DFT results

Formula & Space group & Case & Theory & Remark & top zone-centre optical mode [1/cm] \\
\hline
Al2InGa2As5 & Cm & +2.4% biaxial strain in the (010) plane & PBEsol & without LO-TO splitting & 341 \\
ordered HgS0.25Te0.75 & Cm & - & r²SCAN & without LO-TO splitting & 240 \\
MnP-type PtGe & Pnma & -3% isotropic strain within the (001) plane & r²SCAN & without LO-TO splitting & 261 \\
ordered TiSi0.5Ge0.5 & P2/m & - & PBEsol & without LO-TO splitting & 354 \\
ordered GaP0.8Sb0.2 & Imm2 & -0.5% isotropic strain within the (100) plane & HSE06 & without LO-TO splitting & 389 \\
V4W & R-3m & - & PET-OMat-S (machine-learned potential) & without LO-TO splitting & 242 \\
ordered Cd0.2Hg0.4Zn0.4S & R3m & - & PBEsol & without LO-TO splitting & 332 \\
WCo3Al2 & P4/mmm & -1.5% isotropic strain within the (001) plane & r²SCAN & without LO-TO splitting & 408 \\
GeS2 & I-42d & under biaxial strain of +2.4% in the (110) plane, other dimensions fixed & rev-vdW-DF2 & doubtful: it relaxed to a cell whose proportions differ from the given one's by over 8%; without LO-TO splitting & 369 \\
trigonal silver fulminate (AgNCO) & R-3 & - & r2SCAN+D3(BJ)-ATM & without LO-TO splitting & 2181 \\
ordered AlP0.75Sb0.25 & P3m1 & - & PBEsol & without LO-TO splitting & 446 \\
Ag3AuTeSe & R3 & - & r²SCAN & without LO-TO splitting & 196 \\
IrPd7 & Fm-3m & - & GFN1-xTB (tight binding) & without LO-TO splitting & 201 \\
Cd2Zn4S3Se3 & P3m1 & +0.5% isotropic strain within the (10-10) plane & Stillinger-Weber (force field) & without LO-TO splitting & 431 \\
Ti3NbNi2 & P4/mmm & - & PET-OMat-S (machine-learned potential) & without LO-TO splitting & 291 \\
Mg2BeZn3Te6 & P3m1 & - & PET-OMat-S (machine-learned potential) & without LO-TO splitting & 448 \\